the transition state of the gas-phase reaction MoCp2 + Si(OOH)(OSiH3)3 → MoH(OOSi(OSiH3)3)Cp2, singlet path; second reactant: a molecular model of a hydroperoxide; surface modeled: silica by ωB97X-D3(BJ) => interatomic distance R(H-O) of the cleaving bond 1.22 angstrom, bond order (Mayer) of the H–O bond undergoing cleavage 0.43, incipient Mo–H bond distance 1.81 angstrom, Mayer bond order of the forming Mo-H bond 0.44, incipient Mo–O bond distance 2.31 angstrom, Mayer bond order of the forming Mo-O bond 0.26